Q: What does DFT-HSE06 give for ScTiNi2 in P4/mmm?
A: The density of states within about 0.4 eV of the Fermi level is 0.584 states/eV per atom.

Task: estimate the rev-vdW-DF2 result for Bi_Te (6-fold site) in Te4O9 in No. 148 (1 in 8) (remark: doubtful).
Answer: net spin moment of the cell 0.333 μB and largest spin moment on one atom 0.022 μB

Task: estimate the DFT-HSE06 result for Cs2AlH4F in P4/mmm.
Answer: formation energy -0.9 eV/atom

Q: What does DFT-HSE06 give for neutral Va_Mg (13-fold site) in Mg3Ag2Ga4Al2 in No. 164 (44-atom cell, from the pure elements) (remark: doubtful: it includes the strain energy of another functional's geometry)?
A: The formation energy is 0.8 eV.

Q: What does DFT-PBEsol give for Ni_Pt in Pt3In8Ga in No. 221 (1 in 6)?
A: The density of states within about 0.4 eV of the Fermi level is 0.343 states/eV per atom.

Task: estimate the DFT-PBEsol result for Ga_Zr (6-fold site) in hexagonal zirconium monoxide (1 in 18).
Answer: density of states within about 0.4 eV of the Fermi level 0.164 states/eV per atom

Q: What does DFT-r2SCAN give for Hg2ZnTe3 in No. 9?
A: The computed band gap is 0.2 eV.

Task: estimate the N12 result for Al_Zn in CaZnF5 in No. 15 (1 in 4).
Answer: density of states within about 0.4 eV of the Fermi level 0.910 states/eV per atom

Task: estimate the AFQMC result for galena (PbS) in Fm-3m.
Answer: cohesive energy 3.761 eV/atom
Measurements on PbS (Fm-3m) find a cohesive energy of 574.2 kJ/mol (298.15 K, atomisation enthalpy at 298 K).

Q: What does r2SCAN+SOC give for a (110)-oriented SrCa5Mg4 surface in No. 123 (11.1 Å film)?
A: The density of states within about 0.2 eV of the Fermi level is 1.008 states/eV per atom.

Task: estimate the DD-RSH-CAM result for Ba2Zn2O2SeTe in No. 156.
Answer: computed widest gap near the Fermi level 2.595 eV and computed gap between filled and empty levels 2.595 eV

Q: What does DFT-PBEsol give for Ta_Y in YSc4Hf in No. 38 (1 in 6)?
A: The density of states within about 0.4 eV of the Fermi level is 1.451 states/eV per atom.

Task: estimate the DFT-PBEsol result for a neutral Mg interstitial in MgMnCr4Se8 in F-43m (28-atom cell) (remark: doubtful: the moment doesn't fit the electron count, so bands are partly filled on this k-mesh).
Answer: net spin moment of the cell 33.58 μB and largest spin moment on one atom 3.767 μB

Q: What does MACE-MPA-0 (machine-learned potential) give for vanadium at the Sn position in stannite Cu2HgSnTe4 (1 in 4)?
A: The substitution energy is 0.4 eV.

Task: estimate the PET-OMat-S (machine-learned potential) result for Mn2RuAl5 in No. 44.
Answer: formation energy -0.4 eV/atom

Q: What does MACE-MPA-0 (machine-learned potential) give for neutral Va_Ir in CrIrPt2 in No. 123 (32-atom cell, from the pure elements)?
A: The formation energy is 1.2 eV.

Q: What does DFT-PBEsol give for TaRhCu2Ni2 in No. 44?
A: The formation energy is -0.2 eV/atom.

Task: estimate the DFT-HSE06 result for the (10-10) surface of RuB in P63/mmc (12.3 Å film) (remark: doubtful: it includes the strain energy of another functional's geometry).
Answer: surface energy 2.4 J/m2

Q: What does DFT-r2SCAN give for Nb2Ir2GaBi in Fdd2?
A: The lattice constant a is 8.731 Å, the lattice constant b is 8.732 Å and the lattice constant c is 12.31 Å.

Q: What does r2SCAN+SOC give for TiNbW4N6 in Pmm2?
A: The density of states within about 0.4 eV of the Fermi level is 0.391 states/eV per atom.

Task: estimate the DFT-HSE06 result for a (100) film of Ni2InSn2 (about 9 Å thick ({100} on the underlying tetragonal axes), with Bi for the outermost Sn) (remark: doubtful).
Answer: density of states within about 0.2 eV of the Fermi level 0.382 states/eV per atom

Q: What does r2SCAN+D3(BJ)-ATM give for Ag_Cd (site 5 of 7) in Cd7Se6Te in No. 160 (1 in 21) (remark: doubtful)?
A: The computed widest gap near the Fermi level is 0.596 eV.

Q: What does DFT-r2SCAN give for ScHfRuCo in No. 99?
A: The formation energy is -0.6 eV/atom.

Task: estimate the DFT-PBEsol result for CaMoO3 in No. 62.
Answer: density of states within about 0.4 eV of the Fermi level 0.500 states/eV per atom